DFT results

The (0001) surface of Y3Rh2 in R-3 was studied in r2SCAN+rVV10, where its surface energy equals 1.3 J/m².

a (110)-oriented AuIn surface in No. 63 was studied in r2SCAN+rVV10, where its work function equals 4.2 eV.

Within r2SCAN+rVV10, 4H-S₂Sn is found to have a magnetic moment of 0.0 μB per atom.

Within hybrid DFT (HSE06), Mg2OsH6 in Fm-3m is found to have a calculated least direct gap of 4.66 eV.

TlBi2O2Cl5 in C2/m was studied in HSE06+D3, where its calculated band gap equals 3.0 eV.

AcIPb in No. 164 was studied in r2SCAN+rVV10, where its formation energy equals -1.0 eV per atom.

Within DFT (r2SCAN), Bi₂Np in No. 11 is found to have a formation energy of -0.5 eV per atom.

rock-salt HfN in No. 225 was studied in DFT (PBE), where its formation energy equals -1.7 eV per atom. Experimentally, it has a formation enthalpy of -374 kJ/mol, or -1.94 eV/atom (298 K).

Si: the Si(001) surface with 1 Cl, 1 P, 1 Si and 2 H added, structure 19bfd8 was studied in our DFT code (PBEsol), where its energy from the start equals -0.29 eV.

Tl knocked out of GaSb at +2% strain was studied in VASP (LDA), where its displacement threshold equals 7.44 eV, its least electron energy that displaces equals 474 keV, its energy of the Frenkel pair equals 3.10 eV and its barrier against return equals 0.397 eV.

a (111)-oriented AuLa surface in No. 63 was studied in DFT (r2SCAN), where its surface energy equals 0.8 J/m².

B₂LaRu₃ in No. 191 was studied in DFT (r2SCAN), where its density equals 9.46 g/cm³, its energy above competing phases equals 51 meV/atom, its cohesive energy equals 6.30 eV/atom and its states at Fermi level equals 0.65 per eV per atom.

Within DFT (PBEsol), GeMgRh₂ in No. 225 is found to have a formation energy of -0.6 eV per atom.

AlLiSe₂ in No. 33 was studied in DFT (r2SCAN), where its density equals 3.42 g/cm³, its energy above competing phases equals -101 meV/atom and its cohesive energy equals 3.82 eV/atom.

the H₂N–Si(O)–Si–OH surface dimer under +0.5% strain was studied in DFT (PBE), where its strain and crowding energy equals 0.78 eV per dimer.

O₄TeTh in No. 29 was studied in r2SCAN+D4, where its formation energy equals -2.7 eV per atom.

ClLuSe in No. 59 was studied in hybrid DFT (HSE06), where its calculated least direct gap equals 3.14 eV.

MgRu2Sb in Fm-3m was studied in DFT (r2SCAN), where its formation energy equals -0.2 eV per atom.

Within r2SCAN+rVV10, CuAu-ordered Ga₀.₅Al₀.₅As is found to have a density of 4.53 g/cm³, an energy above competing phases of 4 meV/atom and a cohesive energy of 3.74 eV/atom.

Within DFT (r2SCAN), CuS in P-3m1 is found to have a density of 4.54 g/cm³, an energy above competing phases of 116 meV/atom, a cohesive energy of 3.60 eV/atom and a states at Fermi level of 0.65 per eV per atom. Experiment gives CuS (P63/mmc) a cohesive energy of 668 kJ/mol (heats of formation). Experiment gives CuS (hexagonal, P63/mmc) a density of 4.6 g/cm³ (298 K).

ordered Cs₀.₇₅Rb₀.₂₅H in No. 229 was studied in r2SCAN+rVV10, where its magnetic moment equals 0.0 μB per atom.

Within HSE06+D3, Cs2Ba2Mg3(CO3)6 in R-3 is found to have a volume of 13 Å³ per atom.

350 °C-annealed GaSb with an AlSb content of 40% and zinc doping of 10^18 cm⁻³ (growth conditions: 520 °C, anion share 0.5, 10^−3 bar hydrogen) was studied in our DFT code (r2SCAN), where its log10 of the holes per cm³ equals 17.93, its log10 of the solubility per cm³ equals 20.45 and its supersaturation equals -0.845 eV.

Within DFT (r2SCAN), MgCuSn in P4/nmm is found to have a magnetic moment of 0.0 μB per atom.